Simulation summary

Pd3Be [Cmcm, No. 63]
functional: DFT (PBEsol)
remark: not checked against measurements
ballistic conductance per unit area across the (001) plane: 0.528 ×10¹⁵ S/m²
ballistic conductance per unit area across the (100) plane: 0.780 ×10¹⁵ S/m²
ballistic conductance per unit area across the (010) plane: 0.565 ×10¹⁵ S/m²
ballistic conductance per unit area across the (110) plane: 0.755 ×10¹⁵ S/m²
ballistic conductance per unit area across the (101) plane: 0.738 ×10¹⁵ S/m²
ballistic conductance per unit area across the (011) plane: 0.518 ×10¹⁵ S/m²

Lu2Ni2In [Cmmm], with the a axis shorter than b
functional: r²SCAN with spin–orbit coupling
remark: not checked against measurements
ballistic conductance per unit area across the (111) plane: 0.668 ×10¹⁵ S/m²
orientation-averaged ballistic conductance per unit area: 0.557 ×10¹⁵ S/m²

LiIr3 [Imm2, No. 44]
functional: TASK
remark: not checked against measurements
ballistic conductance per unit area across the (001) plane: 0.837 ×10¹⁵ S/m²
ballistic conductance per unit area across the (100) plane: 1.18 ×10¹⁵ S/m²
ballistic conductance per unit area across the (010) plane: 0.700 ×10¹⁵ S/m²
ballistic conductance per unit area across the (110) plane: 1.16 ×10¹⁵ S/m²
ballistic conductance per unit area across the (101) plane: 1.11 ×10¹⁵ S/m²
ballistic conductance per unit area across the (011) plane: 0.841 ×10¹⁵ S/m²

Mg3Pt [P63cm], r2SCAN structure
functional: DFT (PBEsol)
ballistic conductance per unit area across the (0001) plane: 0.546 ×10¹⁵ S/m²
ballistic conductance per unit area across the (10-10) plane: 0.523 ×10¹⁵ S/m²
ballistic conductance per unit area across the (11-20) plane: 0.534 ×10¹⁵ S/m²
ballistic conductance per unit area across the (10-11) plane: 0.560 ×10¹⁵ S/m²